Simulation summary

Sr3In4O9 (R32) by r²SCAN -> mean atomic volume 14.7 Å3/atom
monoclinic ZrSnO4 (P2/c, No. 13) by G0W0 with spin-orbit coupling -> computed VBM–CBM gap 5.71 eV
NaYO2 (C2/c) by r²SCAN -> elastic shear modulus 64 GPa, Young modulus 160 GPa
triclinic Sb(N3)3(212) surface (P-1, No. 2) by r2SCAN+rVV10 -> specific surface energy 0.22 J/m^2
triclinic AgSi29N40 (P1, No. 1) by r²SCAN -> net magnetization 0.00 μB/atom
Mg31Ru32SiP32 (Cm) by GGA-PBEsol -> formation energy per atom -0.65 eV per atom
BiPtSe (P213), (100) surface by RPBE -> CO adsorption energy (RPBE) -0.61 eV, COOH adsorption energy (RPBE) -0.41 eV, ΔE_CO* − ΔE_COOH* calculated with RPBE -0.20 eV
tetragonal Al2SeO6 (P4_2/mnm, No. 136) by HSE06 -> computed Eg (direct) 3.55 eV, computed band gap including spin-orbit coupling 3.55 eV